Calculated properties

compound, space group, system, functional, formation energy from the elements [eV/atom]
monoclinic Pt5Si2, C2/c, -, DFT-r2SCAN, -0.55
orthorhombic ScZr2Bi, Cmcm, -, DFT-r2SCAN, -0.46
zavaritskite (bismuthyl fluoride), P4/nmm, -, DFT-r2SCAN, -1.94
Ag4Ta7(PF6)F42, P1, -, r2SCAN+D4, -3.00
monoclinic Sr3Ni2In3, C2/m, -, DFT-r2SCAN, -0.38
monoclinic Ag2ZnGeTe3S, Cm, -, HSE06+D3, -0.21
orthorhombic Rb2Zn5As4, Cmcm, -, r2SCAN+rVV10, -0.44
ZrTi5C3, C2/m, -, DFT-r2SCAN, -0.68
trigonal Ba3Pt2Zn2As4, P-3m1, -, DFT-r2SCAN, -0.98
Cd3Zn2TeSe4, Imm2, -, DFT-r2SCAN, -0.73
cubic Nb53Cu, Pm-3m, spin-paired calculation, DFT-r2SCAN, 0.01
hexagonal CaCu2Al, P6_3/mmc, -, DFT-r2SCAN, -0.28